DFT results

| Compound | Symmetry | Case | Theory | Result |
|---|---|---|---|---|
| NiRuSi | P3m1 | zinc-on-nickel substitution (next to 3 Ni, 6 Ru and 5 Si), 1/12 substitution | r²SCAN+rVV10 | density of states within about 0.4 eV of the Fermi level 0.559 states/eV per atom |
| Pt3Pd3Co4Fe2 | Cm | - | EAM (force field) | volume 13.1 Å³ per atom |